Calculated properties

## α-quartz SiO2(10-10) with 7.6 vicinal silanols per nm², etch step (*O)3Si(OH) + HF(g) → (*O)3SiF + H2O(g) (HF replacing OH), 1.31 nm² supercell
HSE06-D3(BJ)//r2SCAN+rVV10 results
remark: not checked against measurements
adsorption energy before reaction (negative if bound): -0.64 eV
reaction energy (from the separated reactants to the separated products): 0.06 eV
reaction energy (from the separated reactants to the adsorbed products, before desorption): -0.71 eV
desorption energy of the gaseous product: 0.77 eV

## Si0.5Ge0.5(100)-(2×1), with one Cl on each dimer atom, etch step (*Si)2GeCl2 + HCl(g) → (*Si)GeCl3 + *SiH (HCl breaking the Ge-Si back bond; once the site has reacted with 1 Cl2), at a site where one Ge atom starts bonded to Cl at 2.14, Cl at 2.24, Si at 2.37, Si at 2.46 Å, 1.22 nm² cell
HSE06-D3(BJ)//r2SCAN+rVV10 results
remark: not checked against measurements; includes the strain of a crowded layer; one random arrangement of the alloy
adsorption energy before reaction (negative if bound): -0.20 eV
reaction energy (from the separated reactants to the product): -0.77 eV

## stepped (0001) surface of 4H-SiC (bilayer step height), all other surface sites capped by H, reaction SiH2Cl2(g) → SiH2Cl* + Cl* (dissociative adsorption; SiH2Cl goes to the C atom and Cl to the Si atom) at an atom of a step's edge and a top atom bonded to it (bare C and bare Si), surface cell area 2.62 nm²
rev-vdW-DF2//r2SCAN+rVV10 results
remark: not checked against measurements
adsorption energy before reaction (negative if bound): -0.42 eV
reaction energy (from the separated reactants to the product): -2.62 eV

## (2×1)-reconstructed Si(100) surface with each dimer atom capped by a single F, etch step (*Si)2(*SiF)SiF + HF(g) → (*Si)2SiF2 + *SiHF (HF breaking the Si-Si dimer bond; doped with As; As in place of a subsurface Si, two bonds from the site), 1.18 nm² supercell
RPBE//r2SCAN+rVV10 results
remark: not checked against measurements; a state is metallic, and so sensitive to the k-mesh
adsorption energy before reaction (negative if bound): -0.01 eV

## clean ZrN(100), etch step *NH + HCl(g) → Cl (on 1 Zr) + *NH-H (HCl splitting its H-Cl bond; once the site has reacted with 1 HCl), surface unit cell of 1.36 nm²
rev-vdW-DF2//r2SCAN+rVV10 results
remark: not checked against measurements
adsorption energy before reaction (negative if bound): -0.63 eV
reaction energy (from the separated reactants to the product): -1.89 eV

## (2×1)-reconstructed Ge(100) surface with each dimer atom capped by a single H, etch step (*Ge)2(*GeH)GeH + H2O(g) → (*Ge)2(*GeH)Ge(OH) + H2(g) (H2O replacing H), 1.28 nm² supercell
RPBE//r2SCAN+rVV10 results
remark: not checked against measurements
adsorption energy before reaction (negative if bound): 0.08 eV
reaction energy (from the separated reactants to the separated products): 0.10 eV
reaction energy (from the separated reactants to the adsorbed products, before desorption): 0.13 eV
desorption energy of the gaseous product: -0.03 eV

## β-Si3N4(0001) with 6.0 × 10^14 cm⁻² NH2 and 6.0 × 10^14 cm⁻² NH, etch step (*N)2SiF2 + NH3(g) → (*N)SiF2(NH2) + *NH (NH3 breaking the Si-N back bond; once the site has reacted with 1 HF; the site also has a dative bond to *NH2), surface unit cell of 1.50 nm²
HSE06-D3(BJ)//r2SCAN+rVV10 results
remark: not checked against measurements
adsorption energy before reaction (negative if bound): -0.43 eV

## H-terminated GaP(001)-(2×2), reaction SiH4(g) + H* → SiH3* + H2(g) (exchange with a surface group; the molecule's H atom bonds to the surface group's H atom, and the rest of the molecule stays on the surface) at a surface P atom, 1 H atom per dimer, A_cell = 1.18 nm²
HSE06-D3(BJ)//r2SCAN+rVV10 results
remark: not checked against measurements
adsorption energy before reaction (negative if bound): -0.37 eV
reaction energy (from the separated reactants to the separated products): 0.33 eV
reaction energy (from the separated reactants to the adsorbed products, before desorption): 0.26 eV
desorption energy of the gaseous product: 0.06 eV